Computed values

Compound, Symmetry, Theory, Result
Bi₂OS₂, #36, DFT (r2SCAN), C44 22.5 GPa; C55 27.7 GPa; C66 33.2 GPa
NbSnO₄, #8, DFT (r2SCAN), C46 -4.3 GPa
Ag2CdSiTe3Se, Cm, r2SCAN+rVV10 and r2SCAN, C46 -0.1 GPa
BiZnSr₂Sb, #36, r2SCAN+rVV10 and r2SCAN, C11 82.4 GPa; C12 27.2 GPa; C13 26.1 GPa; C22 63.0 GPa; C23 25.2 GPa; C33 41.5 GPa
Ag3AuSe2, R32, DFT (r2SCAN), C11 64.8 GPa; C12 50.9 GPa; C13 48.3 GPa; C33 156 GPa; C44 4.9 GPa; C14 -1.6 GPa
InMnCuTe₃, #8, r2SCAN+rVV10 and PBEsol+U, C46 -4.4 GPa
Cu₂AsPO₇, #8, r2SCAN and HSE06, C44 75.4 GPa; C55 60.9 GPa; C66 28.0 GPa; C15 17.4 GPa; C25 33.7 GPa; C35 57.8 GPa
Al₂Sr₂SiO₇, #4, DFT (r2SCAN), C46 0.7 GPa
FeCuP₂O₇, #1, PBEsol+U, C44 66.9 GPa; C55 72.3 GPa; C66 32.8 GPa; C15 -5.7 GPa; C25 22.0 GPa; C35 20.2 GPa
Cu2MgSnS4, I-42m, DFT (r2SCAN), C11 92.5 GPa; C12 63.9 GPa; C13 59.8 GPa; C33 92.4 GPa; C44 35.9 GPa; C66 41.5 GPa
Ba2TiOF6, Cc, DFT (r2SCAN), C44 32.9 GPa; C55 30.8 GPa; C66 31.2 GPa; C15 -12.1 GPa; C25 3.2 GPa; C35 -7.7 GPa
KSr(BH4)3, Pna21, DFT (r2SCAN), C11 27.7 GPa; C12 7.0 GPa; C13 9.2 GPa; C22 22.5 GPa; C23 10.0 GPa; C33 29.0 GPa
Cr₃Al₂CoS₈, #160, r2SCAN and HSE06, C11 167 GPa; C12 61.2 GPa; C13 56.8 GPa; C33 180 GPa; C44 36.2 GPa; C14 8.2 GPa
ordered Sc₀.₂₅Ga₀.₇₅N, #8, DFT (r2SCAN), C46 -4.4 GPa
B₂AsP, #122, DFT (r2SCAN), C11 325 GPa; C12 70.2 GPa; C13 71.6 GPa; C33 324 GPa; C44 177 GPa; C66 176 GPa
BiGdO₃, #8, r2SCAN and HSE06, C44 30.3 GPa; C55 24.2 GPa; C66 22.3 GPa; C15 6.4 GPa; C25 -0.4 GPa; C35 12.6 GPa